| Crystal | Case | Theory | Remark | Ga 2p3/2 BE shift from the substrate signal [eV] |
|---|---|---|---|---|
| InGaZnO4 (amorphous, bare surface) | surface Ga atom (bonded to 3 O, and to N of the adsorbate; 1.0 Å below the adsorbate-free surface's top heavy atom) beside reacted Ta(NMe2)5 (split into C8H24N4Ta (on Ga and O) and C2H6N (on Ga)), surface coverage 0.86 nm⁻² | PBEsol ΔSCF on r2SCAN+rVV10 geometries | its lab check passed, but had no case like this; one small patch, and a learned potential made the glass; other products may be lower | 0.37 |